Simulation summary

1. MgSi₁₀C₁₀(112̄1) surface [P3m1]: r2SCAN meta-GGA (remark: may be polar) surface energy σ 2.88 J/m2
2. NaLiTlBi(001) surface [P4/nmm]: r2SCAN meta-GGA surface energy σ 0.43 J/m2
3. Cs₄Hg₃ZnIn₂Al₂Te₁₂(110) surface [C2/c]: r2SCAN meta-GGA surface energy σ 0.21 J/m2
4. NF₃(101̄3) surface [P6₃]: r2SCAN+rVV10 surface energy σ 0.09 J/m2
5. Ac₂O₃(021) surface [Cmcm]: r2SCAN meta-GGA surface energy σ 0.69 J/m2
6. Mn₃SnGe₂(0001) surface [P6/mmm]: r2SCAN meta-GGA surface energy σ 1.16 J/m2
7. 1T-TiSe₂(0001) surface: r2SCAN+D4 surface energy σ 0.15 J/m2
8. Sb₂TeSe₂(010) surface [Pnma]: r2SCAN+rVV10 surface energy σ 0.18 J/m2